SevenNet-0 (machine-learned potential) predicts that RuPdGeSi (Pmn2₁) has an energy of formation of -0.52 eV/atom.
MS2 predicts that CrMoN3F3 (Cm) (remark: doubtful: it includes the strain energy of another functional's geometry) has an energy of formation of -0.89 eV/atom.
PBE predicts that Si₁₅C (Amm2) has an energy of formation of 0.09 eV/atom.
PBE gives PdCo₃Ge₄ (Pm) an energy of formation of -0.26 eV/atom.
PBEsol gives B2AsSb (P-4m2) an energy of formation of 0.23 eV/atom.
r2SCAN+rVV10 predicts that GaBAsSb (R3m) has an energy of formation of 0.24 eV/atom.
PBE predicts that Hf₂GeSiO₈ (I4̄) has an energy of formation of -2.89 eV/atom.
PBEsol gives Cd₃SSeTe (P3m1) an energy of formation of -0.49 eV/atom.
PBE+D3 gives Sr₃PbF₈ (Cmmm) (remark: doubtful: it includes the strain energy of another functional's geometry) an energy of formation of -3.58 eV/atom.
PET-OMat-S (machine-learned potential) predicts that a two-dimensional crystal of NbSeTe has an energy of formation of -0.63 eV/atom.
PET-OMat-S+D3(BJ) (machine-learned potential) gives KBaI₃ (P4/mbm) an energy of formation of -1.85 eV/atom.
PBEsol predicts that GdRh3B (Pm-3m) has an energy of formation of -0.75 eV/atom.
r2SCAN gives KBiHf₂O₆ (Pmm2) (remark: doubtful: it includes the strain energy of another functional's geometry) an energy of formation of -2.97 eV/atom.
PBEsol gives K4P3 (Cmcm) an energy of formation of -0.46 eV/atom.
PBEsol gives InLiO (P4/mmm) an energy of formation of -1.18 eV/atom.
PBEsol predicts that Mg₅ZnTe₆ (P31m) has an energy of formation of -0.74 eV/atom.
PET-OMat-S (machine-learned potential) predicts that Fe₆CoPt (P4/mmm) has an energy of formation of -0.06 eV/atom.
r2SCAN+rVV10 gives VSnTe₄ (P2/m) (remark: doubtful: it includes the strain energy of another functional's geometry) an energy of formation of -0.25 eV/atom.
SevenNet-0 (machine-learned potential) gives Li₂Cu₃F₆ (C2/m) an energy of formation of -1.75 eV/atom.
RPBE predicts that ordered Ga₀.₅Al₀.₅P (P3m1) (ordering with P3m1 symmetry, 12% of pairs unlike) has an energy of formation of -0.52 eV/atom.
TPSS predicts that PbAl₂TiO₆ (R32) (remark: doubtful: it includes the strain energy of another functional's geometry) has an energy of formation of -2.44 eV/atom.
LDA predicts that MgSnO₂ (P4mm) (remark: doubtful: it includes the strain energy of another functional's geometry) has an energy of formation of -1.81 eV/atom.
PET-MAD-S 1.6+D3(BJ) (machine-learned potential) gives InAl2NP2 (P3m1) an energy of formation of -0.39 eV/atom.
vdW-DF-C09 gives LiMo3S6 (P-3m1) an energy of formation of -1.06 eV/atom.